[G0W0@ωB97X-D3(BJ)//ωB97X-D3(BJ)] gaseous CoF(OH), name: fluoro(hydroxo)cobalt (remark: not checked against measurements): E_B of occupied level 19 (numbered from the HOMO, degenerate levels grouped) = 35.1 eV